First-principles data

C1 Mg1 Sc3 (Pm-3m) was studied in PBEsol, where its bulk modulus K equals 89 GPa. Experiment gives SrF2 (Fm-3m) a formation enthalpy of -4.202 eV/atom (298 K). Within r²SCAN, cubic SrF<sub>2</sub> is found to have a ΔE<sub>f</sub> of -4.24 eV/atom. A V<sub>Mg</sub><sup>0</sup> center in h-BN-type MgO (32-site supercell) was studied in PBE, where its mean outward relaxation of the nearest neighbours around the defect equals 0.120 Å and its maximum displacement of a host atom from its unrelaxed position equals 0.152 Å. Within PBEsol, an In<sub>Mo</sub> center (site 2 of 2) in delta-MoN (P6<sub>3</sub>mc) (sublattice concentration 1/16) is found to have a density of electronic states g(E) within roughly 0.4 eV on either side of the Fermi level of 0.449 states/eV per atom. Within r²SCAN, Ge2 Mn6 Si3 Sn1 Y1 (P-6m2) is found to have a density of electronic states g(E) within roughly 0.4 eV on either side of the Fermi level of 0.403 states/eV per atom, a spin polarisation in the vicinity of the Fermi level of -18.69 % and a maximum local spin moment of 2.411 μB. Within SCAN, a Sb<sub>In</sub><sup>0</sup> center (next to 1 P and 3 Sb) in ordered InP<sub>0.5</sub>Sb<sub>0.5</sub> (P3m1) (36-atom host supercell, chemical potentials taken from the elemental phases) (remark: doubtful: it includes the strain energy of another functional's geometry) is found to have a defect formation enthalpy ΔH<sub>f</sub> of 1.61 eV. Within PBEsol, the (100) surface of Cu2Sb-type MnAlGe (P4/nmm) (5.8 Å film) is found to have a work function Φ of 4.64 eV. Within HSE06@PBE, a (11-20) slab of Ba1 H1 Si1 Tl1 (P3m1) (4.5 Å slab) is found to have an EA of 3.11 eV. Within r²SCAN, TiCu2 (Cmcm) is found to have a length of lattice vector a of 7.934 Å, a lattice constant b of 4.526 Å, a length of lattice vector c of 4.382 Å, a mass density of 7.386 g/cm3, an average nearest-neighbor distance of 2.564 Å and a closest atom–atom distance of 2.561 Å. A V<sub>S</sub><sup>0</sup> center in a sheet of Nb1 S2 (supercell size: 36 atoms, chemical potential limit: S-rich) was studied in PET-OMat-S (machine-learned potential), where its defect formation enthalpy ΔH<sub>f</sub> equals 2.06 eV. Within PBE+D3(BJ), a 2D sheet of P1 Te2 Ti1 Zr1 (R3m) (2-layer slab) is found to have a calculated band gap of 0.00 eV. A (11-20) slab of Sc2 Y1 (R-3m) (6.7 Å slab) was studied in PBEsol, where its average nearest-neighbor distance equals 3.129 Å, its film thickness t from the outermost nuclear positions equals 5.233 Å and its closest atom–atom distance equals 3.038 Å. A (11-20) slab of Ge1 S1 Sn1 Te1 (R3m) (4.2 Å slab) was studied in PBEsol, where its surface energy per unit area equals 0.24 J m-2. Within PBE, Al4 Ta1 Ti1 (Amm2) (remark: doubtful: it includes the strain energy of another functional's geometry) is found to have a ΔE<sub>f</sub> of -0.33 eV/atom. The (101) surface of NaInTe2 (I4/mcm) (5.4 Å film) was studied in PBE, where its ionisation energy equals 4.27 eV. Bi1 Sb1 Se2 Te1 (R3m) was studied in rVV10, where its reciprocal of the direction-averaged inverse hole effective mass equals 0.153 m_0, its VRH shear modulus G equals 21.55 GPa, its Hill-averaged Young's modulus equals 54.40 GPa, its c<sub>11</sub> equals 76.49 GPa and its c<sub>12</sub> equals 24.68 GPa. A Hf<sub>Ti</sub> center in rock-salt TiN (Fm-3m) (sublattice concentration 1/16) was studied in rSCAN, where its density of electronic states g(E) within roughly 0.4 eV on either side of the Fermi level equals 0.396 states/eV per atom. Within PBEsol, a (11-20) slab of As2 Cd1 O6 (P-31m) (7.3 Å slab) is found to have an ionisation energy of 7.68 eV. Measurements on SiO2 (amorphous) find an ionisation energy of 9.4 eV. Within WC, a (001) slab of moganite (SiO<sub>2</sub>) (3.4 Å slab) is found to have an ionisation energy of 8.49 eV. Within r2SCAN+rVV10, a (010) slab of Co2 Ga1 Li1 O4 (C2/m) (5.7 Å slab) is found to have a work function Φ of 4.67 eV. A Sc<sub>La</sub> center in Al2 La1 O6 Y1 (Imm2) (sublattice concentration 1/4) was studied in PBEsol, where its calculated largest spacing between adjacent energy levels near the Fermi level equals 3.843 eV and its calculated energy gap between occupied and unoccupied states equals 3.843 eV. Within MACE-MPA-0 (machine-learned potential), C1 Hf4 N3 (I4/mmm) is found to have a VRH shear modulus G of 173.0 GPa, a Hill-averaged Young's modulus of 435.0 GPa, a c<sub>11</sub> of 585.0 GPa, a c<sub>12</sub> of 167.9 GPa, a c<sub>13</sub> of 160.0 GPa and a c<sub>33</sub> of 545.2 GPa. Within r²SCAN, an In<sub>P</sub><sup>0</sup> center (next to 3 Ga and 1 In) in ordered In<sub>0.5</sub>Ga<sub>0.5</sub>P (P3m1) (36-atom host supercell, chemical potentials taken from the elemental phases) (remark: doubtful) is found to have a defect formation enthalpy ΔH<sub>f</sub> of 2.71 eV. ordered Sc<sub>0.5</sub>In<sub>0.5</sub>N (P4/mmm) was studied in HSE06, where its calculated band gap equals 1.41 eV. Ca1 Mg1 O4 (P2<sub>1</sub>/c) was studied in PBEsol, where its length of lattice vector a equals 5.110 Å, its lattice constant b equals 5.020 Å and its length of lattice vector c equals 5.170 Å. A 2D sheet of Ge1 Sb2 Se2 Te2 (R3m) (1-layer-thick film) was studied in r²SCAN (remark: doubtful), where its ionisation energy equals 6.02 eV. The (100) surface of Zn6SeTe5 (C2) (12.7 Å film) was studied in PBEsol, where its EA equals 3.62 eV. Within PBEsol, a (110) slab of Ta (Im-3m) (11.7 Å slab) is found to have a density of electronic states g(E) within roughly 0.2 eV on either side of the Fermi level of 1.360 states/eV per atom. Within PBEsol, a (110) slab of ordered Ge<sub>0.25</sub>Si<sub>0.75</sub> (Pmn2<sub>1</sub>) (H-capped slab of thickness 10.4 Å) is found to have a surface energy referenced to the bulk and molecular H<sub>2</sub> of 0.283 J m-2. A (10-10) slab of 4H-SiC (H-capped slab of thickness 10.7 Å) was studied in r²SCAN, where its EA equals 2.22 eV. Ge2 Mg1 O6 Zn1 (R3) was studied in PBE, where its ΔE<sub>f</sub> equals -1.83 eV/atom. Within SevenNet-0 (machine-learned potential), ordered Sn<sub>0.75</sub>Si<sub>0.25</sub>O<sub>2</sub> (C2) is found to have a VRH shear modulus G of 9.01 GPa, a Hill-averaged Young's modulus of 18.60 GPa and a highest Γ-point phonon frequency of the simulation cell of 945.9 cm⁻¹.